Calculated properties

DFT (LDA) gives Sr3PtAl2InGe2 in Amm2 (at the lattice parameters of Sr3PtAl2InSn2) a calculated band gap of 0.00 eV.
r²SCAN+SOC predicts that Ag6CdGa in P4/mmm has a volume of 17.4 Å³/atom.
hybrid DFT (HSE06) gives YAsSb in P4/nmm a density of states within about 0.4 eV of the Fermi level of 0.538 states/eV per atom.
DFT-PBEsol predicts that Sr2V3O8 in C2/m has a formation energy of -2.69 eV/atom.
DFT (r2SCAN) predicts that UPt4Sn in F-43m has a density of states within about 0.2 eV of the Fermi level of 1.121 states/eV per atom, a spin polarisation near the Fermi level of 81.56 % and a largest spin moment on one atom of 2.236 μB.
r²SCAN+D3(BJ) gives CS2 in Cmce (P = 2 GPa) a volume of 21.7 Å³/atom.
DFT (LDA) predicts that KLiHgAs in R3m has a formation energy of -0.36 eV/atom.
DFT-PBEsol gives Cd6S5Se in C222 an electron effective mass of 0.10 m_e.